Computed values

Compound & System & Method & Remark & Result \\
\hline
rutile stannic oxide & point defect In$_{Sn}$ & DFT-HSE06 & a lower state may be missing; the host's gap may be too narrow; not checked against measurements & transition level above valence band (0/-1) 0.52 eV; transition level below conduction band (0/-1) 2.34 eV \\
Cu(100), with half a layer of Cl in fourfold hollows (c(2×2)) & reaction BuSH → SBu* + H* (by S-H scission, on the surface's metal atoms; BuSH = butanethiol), 1.01 nm² cell, gas at 10 Pa & transition-state theory on optB88-vdW//r2SCAN+rVV10 & r2SCAN+rVV10 missed its lab check on sticking probabilities; assumes that the H is carried off; other bonds change too; with estimated vibrations & log10 of the net rate per site in s⁻¹, ignoring competing reactions (150 °C) -14.1; log10 of the net rate per site in s⁻¹, ignoring competing reactions (250 °C) -11.6; log10 of the net rate per site in s⁻¹, ignoring competing reactions (350 °C) -10.0; log10 of the net rate per site in s⁻¹, ignoring competing reactions (450 °C) -8.7 \\
amorphous InGaZnO$_4$ (a-InGaZnO$_4$) & Ga atom (bonded to 4 O; 3.93 Å from the defect) at an O vacancy (charge 0; the missing O was bonded to 2 In and 1 Ga; nearest metals In at 1.9 Å, In at 1.9 Å, Ga at 3.0 Å, In at 3.1 Å and Ga at 3.5 Å) & DFT-r2SCAN & not checked against measurements; a learned potential made the glass; with the core hole its sign may differ & initial-state Ga 1s binding-energy shift (relative to its element's mean in the defect-free film) 0.21 eV; initial-state Ga 1s binding-energy shift (relative to the same atom without the defect) 0.06 eV \\
gaseous AsH2(OiPr) & name: isopropoxyarsine & ωB97M-V//ωB97X-D3(BJ) & not checked against measurements & vertical ionization energy 9.93 eV \\
alpha-silicon nitride & point defect Rh$_{Si}$, on the 6c site with 4 N neighbours at a mean 1.74 Å & r2SCAN with HSE06 band edges & less sure for a partly filled d or f shell; an unsure finite-size correction; the carriers may be the host's own; a charge may not be stable; the host's gap may be too narrow & transition level above valence band (-4/-5) 5.78 eV; transition level below conduction band (-4/-5) 0.35 eV \\
clean (0001) surface of ruthenium & band of the S-C stretch of CH2 bonded to C and S (mixed with the skeletal bend at Ru bonded to 9 Ru and S; one mode per cell) at the reacting site after the step EtSH → SEt* + H* (EtSH dissociates at a bond to H), 1.0 nm² cell & r2SCAN+rVV10 & such values missed their lab check in r2SCAN+rVV10; the product may have lower forms & harmonic wavenumber 632 cm-1; harmonic wavenumber with D in place of H 601 cm-1 \\
an isolated pair of neutral Si and I atoms & lowest electronic state found, relative to the separate atoms & scalar-relativistic MP2 & not checked against measurements & interaction energy (1.6 Å apart) 11.28 eV; interaction energy (1.8 Å apart) 2.622 eV; interaction energy (2 Å apart) -1.293 eV; interaction energy (2.2 Å apart) -2.847 eV \\
O vacancy in W(110)/a-HfO$_2$/W(110) with Δn_O = +6.2 nm⁻² & 5.6 Å from the electrode's outer plane at interface 2, in the amorphous HfO2, at a site bonded to 4 Hf, 8.8×10¹³ per cm² & DFT-HSE06 & one site in one model; only metastable here; not checked against measurements & formation energy at the electrode's Fermi level (against O2 molecules) 5.87 eV; scavenging energy to move this site's O into the electrode (negative if favourable) (between the electrode's inner atoms) 6.45 eV; energy to move this site's O to the nearer interface (negative if favourable) 1.88 eV \\